Calculated properties

orthorhombic ordered Sn0.25Ge0.75S [Pmmm, #47] (P = 0.5 GPa) was studied in r²SCAN, where its mean density of states in a window of roughly ±0.2 eV centred on EF equals 0.025 states/eV per atom.
Within DFT-LDA, Zr2N2Te [Immm] (remark: doubtful: it includes the strain energy of another functional's geometry) is found to have a heat of formation of -1.63 eV atom⁻¹.
Within HSEsol, B7NP6 [I-4m2] (+3% biaxial strain in the (001) plane) is found to have a theoretical energy gap of 1.18 eV.
Within GGA-PBEsol, tetragonal ZrAgZn6 [P4/mmm, #123] is found to have a mean density of states in a window of roughly ±0.2 eV centred on EF of 0.288 states/eV per atom.
PbInN [P4/nmm] was studied in rev-vdW-DF2, where its heat of formation equals 0.43 eV atom⁻¹.
Within HSE06+D3(BJ), monoclinic C2H6O6 [P21/c, #14] is found to have a theoretical energy gap of 5.43 eV.
monoclinic Nb3SnGe5 [C2, #5] was studied in r²SCAN, where its ⟨d⟩ from the Nb site to its 10 NNs equals 2.844 angstrom.
Within r²SCAN, rhombohedral ordered Si0.4Ge0.6 [R3m, #160] is found to have a mean atomic volume of 21.6 A^3/atom.
triclinic Mg2Zn3Te2O3 [P1, #1] was studied in GGA-PBEsol, where its heat of formation equals -1.22 eV atom⁻¹.
Within HSE, tetragonal SmPt2Zn2 [P4/mmm, #123] is found to have a mean atomic volume of 19.1 A^3/atom.
Within HSE12, CuMn2NbO6 [R3] is found to have a mean atomic volume of 11.0 A^3/atom.
tetragonal Zr3RuZn2 [P4/mmm, #123] was studied in SG4, where its theoretical energy gap equals 0.00 eV.